DFT results

According to DFT (r2SCAN), tetragonal CeMnC [P42/mmc, No. 131] has a crystal density of 6.63 g/cm³, a formation energy ΔEcp relative to the most competing phases of 17 meV per atom, a cohesion energy of 5.16 eV atom⁻¹ and an electronic DOS g(EF) of 0.70 per eV per atom.